Simulation summary

bare cubic TaN(100), distorted, methoxo(methyl)bis(methylcyclopentadienyl)hafnium adsorbed, A = 1.54 nm² per cell by optB88-vdW//r2SCAN+rVV10 (remark: not checked against measurements; a structure isn't fully relaxed; its electronic state is in doubt; the ideal slab's distortion is peculiar to this cell) → molecular adsorption energy (negative if bound) -2.07 eV
Al3Ta (space group I4/mmm), 0.2 at.% excess Al, D022 structure by RPBE + transition-state theory with r2SCAN vibrations (remark: the same calculation in r2SCAN missed its lab check on diffusion in compounds; a lower path may exist) → Arrhenius activation energy at 300 °C of the net-transport (not tracer) diffusivity of whole formula units (in the basal plane) 3.93 eV, log10 of the net-transport (not tracer) diffusivity of whole formula units in cm²/s at 100 °C (in the basal plane) -53.6, log10 of the net-transport (not tracer) diffusivity of whole formula units in cm²/s at 300 °C (in the basal plane) -35.1, log10 of the net-transport (not tracer) diffusivity of whole formula units in cm²/s at 400 °C (in the basal plane) -30.0
W(110) surface reaction step AlH3Cl(s) + WCl4(s) → WHCl4(s) + AlH2Cl(s), with (s) denoting an adsorbed surface species by RPBE//rev-vdW-DF2 (remark: this method puts whole depositions too far uphill) → reaction energy (each species adsorbed separately) -0.17 eV
O vacancy near the monoclinic-HfO2(001)/amorphous-SiO2 interface, site bonded to 2 Hf atoms, 0.7 Å on the monoclinic HfO2 side of interface 1 by HSE06 (remark: one site in one model) → net spin moment (charge state +1) 1 μB, shortest distance across the vacancy, Hf-Hf (charge state +1) 3.63 Å, largest Hirshfeld spin of one atom, on Hf (charge state +1) 0.38 μB
iridium (Ir) (space group Fm-3m), La dissolved by RPBE on r2SCAN geometries (remark: the same calculation in r2SCAN missed its lab check on differences between solutes; may not be converged with the cell's size; this route is in doubt) → equilibrium activation energy of diffusion by vacancies, from its most stable site 2.79 eV
silicon (Si) (space group Fd-3m), ordered substitutional alloy with Mg occupying 1/16 of the Si sites, neutral Si15Mg supercell, space group F-43m, uniaxial tension along [111], all other stress components relaxed by HSE06 on r2SCAN geometries (remark: on a coarse k-mesh that may miss the band edges) → band gap (from the highest filled to the lowest empty level, so zero if the guest adds carriers, at r2SCAN's highest stress) 0.00 eV
wurtzite ZnO (space group P63mc), Sn on Zn's site next to a vacancy of Zn, charge +2, spin 1, about Cs symmetry, nucleus: Zn with 4 O at 1.94 to 2.01 Å, 2.01 Å from the atom with the most spin, mean of 2 alike by PBEsol on HSE06 geometries (remark: the isotropic part lacks core polarization) → isotropic ⁶⁷Zn hyperfine coupling a -8.36 MHz, axial ⁶⁷Zn hyperfine coupling b (A∥ = a + 2b) -1.24 MHz
FeSi-type PtAl, DFT-r2SCAN optimised crystal structure by LAK → mean Fermi velocity 6.33 ×10⁵ m/s
gaseous Mg, name: magnesium atom by ωB97M-V//ωB97X-D3(BJ) (remark: not checked against measurements) → adiabatic ionization energy 7.69 eV
16-cation-layer free-standing (210) slab of NaCl-type MgO (Fm-3m), 2×1 slab model with a 39 Å² cross section, 4 H2O added to each of its two faces by PBEsol on r2SCAN+rVV10 geometries (remark: not checked against measurements) → energy relative to the bulk rock salt (Fm-3m) phase and free H2O at 0 K -93.4 meV per cation
gaseous Fe(C5Me5)2 by PBE0-D3(BJ) → Fe-C distance (centre to ligand) 2.040 Å, intrinsic atomic orbital charge on the central Fe 0.75 e, Bader charge on the central Fe 0.75 e
InGaZnO4 in the amorphous state, Zn atom (bonded to 5 O; to 6 O without the defect; 2.35 Å from the defect) at an O vacancy (charge +2; the missing O was bonded to 1 In, 2 Ga and 1 Zn; nearest metals In at 2.3 Å, Zn at 2.3 Å, Ga at 2.4 Å, Ga at 2.7 Å and Ga at 2.9 Å) by LAK on r2SCAN geometries (remark: such values missed their lab check; a learned potential made the glass; includes a lasting rearrangement of the glass) → quadrupole coupling C_Q of ⁶⁷Zn 16.2 MHz
monoclinic HfO2 (space group P21/c), Si on Hf's site next to interstitial O, charge +1, spin 1/2, about C1 symmetry, nucleus: O with 1 O at 1.32 Å and 2 Hf at 2.20 to 2.53 Å, 1.32 Å from the atom with the most spin by r2SCAN on HSE06 geometries → quadrupole coupling eQVzz/h of ¹⁷O -15.2 MHz, net spin on the atom (in its Voronoi cell) 0.316 electrons
the reaction Hf(N(CH3)2)2(NH2)* → Hf(N(CH3)2)(NH2)* + N(CH3)2* on Hf/N-terminated HfN(100) by r2SCAN+rVV10//rev-vdW-DF2 (remark: the same calculation in rev-vdW-DF2 missed its lab check; the program warned about an electronic state) → activation barrier from the adsorbed reactant 0.91 eV
bixbyite indium oxide (space group Ia-3), substitutional As on the In site (As_In), In site with S6 symmetry, charge state +2, free-carrier scattering neglected, defect concentration 1 × 10²⁰ cm⁻³, at 300 K, within the RTA by HSE06 (partly with r2SCAN force constants) + T-matrix and Boltzmann transport (remark: the same calculation in r2SCAN missed its lab check on dopants that give free carriers; the defect's scattering is probably a little low) → phonon frequency (below which 50% of the heat is carried) 1.5 THz, phonon mean free path (below which 50% of the heat is carried) 120 nm
dissociative ionization of gaseous As(O)H into AsO + H⁺ + 2 e⁻ by electron impact by B2GP-PLYP-D3(BJ)//ωB97X-D3(BJ) (remark: not checked against measurements) → thermochemical threshold energy at 0 K 15.95 eV
the reaction Al(Me-amd)* → Al* + Me-amd* on Ru(10-11), Me-amd: N,N'-dimethylacetamidinate by RPBE//rev-vdW-DF2 → activation barrier from the adsorbed reactant 0.55 eV
extra Ge atom on the surface of free-standing puckered monolayer GeS by r2SCAN+rVV10 (remark: an unsure charge correction; such values missed their lab check) → transition level above valence band (0/-1) 1.89 eV, transition level below conduction band (0/-1) 0.10 eV, transition level relative to the vacuum level (0/-1) -3.45 eV, transition level above valence band (-1/-2) 2.30 eV, transition level below conduction band (-1/-2) -0.32 eV, transition level relative to the vacuum level (-1/-2) -3.04 eV
diamond (carbon), Ni on a lattice site (Ni_C), net magnetization 2 μB (q = 0), 3 μB (q = -1) by HISS (remark: the spin is unsure; this method missed its lab check) → transition level above valence band (0/-1) 2.79 eV, transition level below conduction band (0/-1) 3.23 eV; vs lab value: C (diamond, Fd-3m): defect level above the valence band 3 eV (for Ni, substitutional Ni, 0/- transition (acceptor), photo-EPR)
molecule of O2 occupying an interstice of the amorphous Ga2O3 network, next to a void, where at charge 0 it settles as triplet-state O2, both O atoms lacking metal bonds, Fermi level at the bottom of the conduction band, O2 gas as the reference state by HSE06 (relaxed in HSE06) (remark: a learned potential made the glass; not checked against measurements, and a related check on crystals missed; without dispersion; one site in one model) → formation energy (charge 0) 1.11 eV, formation energy (charge -1) 0.74 eV, formation energy (charge -2) -1.15 eV
Sr-site-substituted SrTiO3 in the perovskite structure (3 Ba per 4 f.u.), lowest arrangement found, (001) film at +1% biaxial strain, space group Pmm2, pseudocubic axes a ≤ b, single domain at 0 K and fixed strain by r2SCAN+rVV10 with PBEsol's Born charges and ε∞ (remark: this method missed its lab check; for one orientation of the dopants; the cell is polar, so this may be a frozen ferroelectric's response; omits the quantum motion that keeps real SrTiO3 non-polar) → lowest principal static permittivity 29.6, middle principal static permittivity 53.9, highest principal static permittivity 431
aluminum (Al) (space group Fm-3m), vacancy-trapped boron, vacancies in thermal equilibrium, B2H6 and H2 partial pressures of 1 bar each, neglecting compound formation by PBEsol on rescaled r2SCAN geometries (remark: not checked against measurements) → log10 of the solubility in B atoms per host atom (100 °C) -20.9, log10 of the solubility in B atoms per host atom (400 °C) -8.9, log10 of the solubility in B atoms per host atom (800 °C) -3.2
parallel bilayer of MoSi2N4 midway between AbBcBbA BcCaCcB and AbBcBbA CaAbAaC stacking, site letters run upward through the stack, cations lowercase and anions uppercase by r2SCAN+rVV10 (remark: not checked against measurements) → energy relative to AbBcBbA BcCaCcB stacking 12.50 meV per unit cell, interlayer spacing between the facing atomic planes 3.078 Å
aluminum nitride (AlN), vacancy-O pair (V_Al–O_N), charge -1, spin 1/2, about C1 symmetry, nucleus: Al with 4 N at 1.86 to 1.89 Å, 1.86 Å from the atom with the most spin by r2SCAN on HSE06 geometries (remark: the isotropic part lacks core polarization) → isotropic ²⁷Al hyperfine coupling a -28.8 MHz, axial ²⁷Al hyperfine coupling b (A∥ = a + 2b) 1.13 MHz